Simulation summary

With r2SCAN, we obtain for the (010) surface of C54 TiGe2 in Fddd (10.8 Å film) (remark: doubtful: it includes the strain energy of another functional's geometry) a surface formation energy of 1.3 J m⁻².
Calculations on the tetragonal ordered In₀.₈Al₀.₂P (100) surface in #82 (9.3 Å slab) with PBE+D3(BJ) (remark: doubtful: it includes the strain energy of another functional's geometry) yield a surface formation energy of 1.1 J m⁻².